Calculated properties

Formula, Space group, Case, Functional, Remark, Result
scheelite-type yttrium orthoarsenate, -, -, HSE, -, "min[E_CB2(k) − E_CB1(k)] for k near the CBM (HSE06, up to 5 eV) 1.35 eV"
YInTe2, R-3m, carriers: both, HSE, -, "min[E_CB2(k) − E_CB1(k)] for k near the CBM (HSE06, up to 5 eV) 0.47 eV; HSE06 hole effective mass along the lightest direction 0.12 mₑ; HSE06 hole effective mass along the heaviest direction 0.19 mₑ; assured hole density-of-states effective mass (HSE06) 0.16 mₑ; hole Fermi surface complexity factor (HSE06) 1.0; assured p-type complexity factor at the HSE06 level 1.0"
Ba3Sn2O7, I4/mmm, -, HSE, -, "min[E_CB2(k) − E_CB1(k)] for k near the CBM (HSE06, up to 5 eV) 1.83 eV"
tetragonal BaTiO3, P4mm, -, HSE, -, "min[E_CB2(k) − E_CB1(k)] for k near the CBM (HSE06, up to 5 eV) 0.45 eV"
GeTe3O8, No. 206, carriers: electrons, HSE, -, "min[E_CB2(k) − E_CB1(k)] for k near the CBM (HSE06, up to 5 eV) 0.06 eV"
MnFeSnSb2(PO4)6, No. 146, carriers: electrons, HSE, without spin-orbit coupling, "min[E_CB2(k) − E_CB1(k)] for k near the CBM (HSE06, up to 5 eV) 0.87 eV"
Ga4Al2O9, No. 12, carriers: electrons, HSE, -, "min[E_CB2(k) − E_CB1(k)] for k near the CBM (HSE06, up to 5 eV) 0.77 eV"
berlinite-type gallium(III) phosphate, -, -, HSE, -, "min[E_CB2(k) − E_CB1(k)] for k near the CBM (HSE06, up to 5 eV) 1.18 eV"
SrNd2Al2O7, No. 139, -, HSE, without spin-orbit coupling, "min[E_CB2(k) − E_CB1(k)] for k near the CBM (HSE06, up to 5 eV) 1.59 eV"
Ba2(SO4)2·H2O, No. 152, carriers: electrons, HSE, -, "min[E_CB2(k) − E_CB1(k)] for k near the CBM (HSE06, up to 5 eV) 0.48 eV"
Al4Ge3O12, No. 10, -, HSE, -, "min[E_CB2(k) − E_CB1(k)] for k near the CBM (HSE06, up to 5 eV) 1.44 eV"
Sr2Al(PO4)(OH)4, No. 82, -, HSE, -, "min[E_CB2(k) − E_CB1(k)] for k near the CBM (HSE06, up to 5 eV) 1.47 eV"
lead metastannate (PbSnO3), No. 148, -, HSE, -, "min[E_CB2(k) − E_CB1(k)] for k near the CBM (HSE06, up to 5 eV) 0.41 eV"
Ga2TaSbO8, No. 44, -, HSE, -, "min[E_CB2(k) − E_CB1(k)] for k near the CBM (HSE06, up to 5 eV) 0.50 eV"
barium metaniobate (BaNb2O6), No. 51, -, HSE, -, "min[E_CB2(k) − E_CB1(k)] for k near the CBM (HSE06, up to 5 eV) 0.00 eV"
MgGa2GeN4, No. 121, -, HSE, -, "min[E_CB2(k) − E_CB1(k)] for k near the CBM (HSE06, up to 5 eV) 1.00 eV"
KAcS2, No. 166, carriers: electrons, HSE, -, "min[E_CB2(k) − E_CB1(k)] for k near the CBM (HSE06, up to 5 eV) 2.07 eV"
Ge2O3(TeO3), No. 157, -, HSE, -, "min[E_CB2(k) − E_CB1(k)] for k near the CBM (HSE06, up to 5 eV) 0.48 eV"